Calculated properties

Within r2SCAN+rVV10, In3AsTe3 [Cm, monoclinic] is found to have a distance to the next valence band of 0.63 eV.

Within r2SCAN+rVV10, C12H16NiO2S8 [P-1, triclinic] is found to have a distance to the next valence band of 0.09 eV.

Within r2SCAN+rVV10, BaAsS2 [P21/c, monoclinic] is found to have a distance to the next valence band of 0.00 eV.

K2GeOS2 [C2/m, monoclinic] was studied in r2SCAN+rVV10, where its distance to the next valence band equals 0.02 eV.

H2Si2O3 [R-3] was studied in r2SCAN+rVV10, where its distance to the next valence band equals 0.36 eV.

Within r2SCAN+rVV10, GaInZnTe2S2 [P1, triclinic] is found to have a distance to the next valence band of 0.17 eV.

Tl5Te2Br [I4/mcm, tetragonal] was studied in r2SCAN+rVV10, where its distance to the next valence band equals 0.18 eV.

AgCsSiF6 [P312, trigonal] was studied in DFT (r2SCAN), where its distance to the next valence band equals 0.00 eV.

Within r2SCAN+rVV10, C16H22O14P4Pr2 [P-1, triclinic] is found to have a distance to the next valence band of 0.31 eV.

Within r2SCAN+rVV10, C10H8O4N6 [P-1, triclinic] is found to have a distance to the next valence band of 1.14 eV.

LaBaKF6 [P-6, hexagonal] was studied in DFT (r2SCAN), where its distance to the next valence band equals 0.00 eV.

Within r2SCAN+rVV10, C3H3N7O3 [P-1, triclinic] is found to have a distance to the next valence band of 0.24 eV.

C8H18N2NiS2 [Pc, monoclinic] was studied in r2SCAN+rVV10, where its distance to the next valence band equals 0.00 eV.

Within DFT (r2SCAN), NaEr(PO4)F [C2/m] is found to have a distance to the next valence band of 0.00 eV.

Within r2SCAN+rVV10, C15H9F3O2 [P21] is found to have a distance to the next valence band of 0.00 eV.

TaCa2Na3S6 [C2/m, monoclinic] was studied in DFT (r2SCAN), where its distance to the next valence band equals 0.00 eV.